First-principles data

Formula	Space group	System	Functional	Remark	Result
Ru_3 cluster on the clean α-MoO3(010) surface	-	unreacted with the surface	r2SCAN+rVV10	this method missed its lab check; an atom lies within the surface	energy of the heaped or upright form less the flat-lying form 0.84 eV
gaseous SiH2Cl	-	name: chlorosilyl radical	binary-encounter-Bethe (BEB) theory on Hartree-Fock orbitals with an ωB97M-V threshold	-	σ_max (total electron-impact ionization) 7.26 Å²
melt-quenched amorphous InGaZnO4 (quench rate 270 K/ps)	-	O atom (bonded to 1 In, 1 Ga and 2 Zn; 3.48 Å from the defect) at interstitial H (charge -1; as a hydroxyl; nearest metals Ga at 2.3 Å, Ga at 2.6 Å, In at 2.9 Å, Ga at 2.9 Å and Zn at 3.0 Å)	r²SCAN	such values missed their lab check; a learned potential made the glass; metals trap two of the electrons, and in HSE06 such forms are almost never as stable as charge +1; includes a lasting rearrangement of the glass	¹⁷O quadrupolar coupling constant C_Q 2.44 MHz; asymmetry parameter η of the electric field gradient tensor 0.79
monoclinic HfO2	P21/c, monoclinic	sulfur substitutional on oxygen next to an oxygen-site vacancy, charge +2, on the O site with 3 Hf at 2.04 to 2.14 Å, atom: S with 4 Hf at 2.43 to 2.71 Å and 6 O at 2.64 to 3.13 Å, part of the defect	HSE06 ΔSCF on r2SCAN geometries	such values missed their lab check, which had only other elements	S 2p BE shift referenced to the sulfur-on-oxygen defect with charge 0 1.02 eV
electron-attachment-induced fragmentation of vapor-phase RuCl2Br2 into RuCl2Br⁻ and neutral Br	-	-	r2SCAN-D4//ωB97X-D3(BJ)	not checked against measurements	thermodynamic threshold (T = 0 K) -1.22 eV
bixbyite In2O3	Ia-3, cubic	nitrogen substitutional on oxygen, charge +3, spin 1, about C1 symmetry	DD-PBE0 on HSE06 geometries	-	total spin population on the In atoms 0.05 electrons; total spin population on the N atoms 1.22 electrons; total spin population on the O atoms 0.73 electrons
amorphous In-Zn oxide (In:Zn = 1:2)	-	O atom (bonded to 4 Zn at 1.91 to 2.20 Å), defect-free, quenched sample 1	r²SCAN	such values missed their lab check; a learned potential made the glass	¹⁷O quadrupolar coupling constant C_Q 2.57 MHz; asymmetry parameter η of the electric field gradient tensor 0.10
t-O2Zr	-	tin substitutional on zirconium, with the pure elements as reservoirs	r2SCAN with HSE06 band edges	not checked against measurements	E_form (E_F at midgap) 6.11 eV; most stable charge state with the Fermi level at midgap 0.00 e
threefold-coordinated C atom with one dangling bond and three Si neighbours, near the interface between Al2O3 and 4H-SiC(0001)	-	0.9 Å into the 4H-SiC from interface 2, the C face, (000-1), of 4H-SiC against Al2O3, total charge +1, reaction: among the atoms of C-H + H in a bond of the channel, a step that breaks C-Si, C-H and Al-H and forms C-H and C-Al	r²SCAN	one path at one site in one model; a more direct path may be much lower; the reactants have a lower arrangement; the products have a lower arrangement; only H's modes are counted; the same calculation in HSE06 missed its lab check	ΔE_ZPE‡ (forward, H) -0.139 eV; ZPE correction to the forward barrier (D) -0.099 eV; zero-point energy correction to the reverse barrier for hydrogen -0.130 eV; change in reverse barrier height due to zero-point energy, D case -0.092 eV; change in reaction energy due to zero-point energy, for hydrogen -0.010 eV; ΔE_ZPE (reaction, D) -0.007 eV
the gas-phase dissociative electron attachment e⁻ + GaMe2(SiH3) → GaMe2⁻ + SiH3	-	-	ωB97M-V//ωB97X-D3(BJ)	not checked against measurements	thermodynamic threshold (T = 0 K) 1.99 eV
dried a-SiO2 substrate with strained Si exposed at the surface and free OH at 1.4 groups/nm²	-	reaction Mo(CO)6 → MoC6O6* (in which the surface's Si-O bond parts), 1.45 nm² cell	optB88-vdW//r2SCAN+rVV10	r2SCAN+rVV10 missed its lab check on barriers; one patch of a glass that a learned potential made; the slab has a lower form	reaction barrier from the adsorbed state 1.53 eV; TS energy relative to separated reactants 0.70 eV
Mo(110), with half a layer of O in threefold hollows (2×1)	-	O atom (in CHO2; bonded to C, and to 2 Mo of the surface) of reacted HCOOH (split into CHO2 (on Mo) and H (on O)), coverage 0.89 per nm²	r2SCAN ΔSCF on r2SCAN+rVV10 geometries	not checked against measurements; other products may be lower	O 1s XPS chemical shift referenced to O bonded to C in the free HCOOH molecule after addition of the adsorbate-free surface's work function -1.64 eV; ΔBE_initial(O 1s) vs. O bonded to C in HCOOH(g), with Φ of the adsorbate-free surface added 1.99 eV; final-state effect on the O 1s core-electron binding energy shift from O bonded to C in gaseous HCOOH, with energy scales aligned by adding the adsorbate-free surface's work function -3.63 eV